Calculated properties

PBE0 predicts that hexagonal CdSe has a static relative permittivity of 9. Experimentally, CdSe (P63mc) has a static permittivity of 10.6 (hexagonal, 298 K).